Simulation summary

## (1 1 0)-oriented AgAl2Ti surface (#123), 4.1 Å film
DFT (PBEsol) results
calculated band gap: 0.00 eV

## CLi4N3PSi (#38)
HSE06 hybrid DFT results
calculated band gap: 2.32 eV

## indium monophosphide (InP), (110)-oriented film, about 8 Å thick, with Y for the outermost In
HSE06 hybrid DFT results
calculated band gap: 1.12 eV

## MgZnO2 (R-3m), (11-20) surface, 9.0 Å film
DFT (PBEsol) results
calculated band gap: 1.12 eV
measured: Mg0.5Zn0.5O (alloy): band gap 4.5 eV (film)

## Au3La, (0001)-oriented film, about 7 Å thick, with Cd for the outermost La
revPBE results
calculated band gap: 0.00 eV

## aluminium nitride (AlN) (#216), (1 1 0) face, 6.2 Å film
HSE06@PBE results
calculated band gap: 3.77 eV
measured: bulk AlN (zincblende, F-43m): band gap 5.34 eV

## AlIn3N4 (#6)
DFT-LDA results
calculated band gap: 0.55 eV

## LaNiZn (#189)
DFT (PBE) results
calculated band gap: 0.00 eV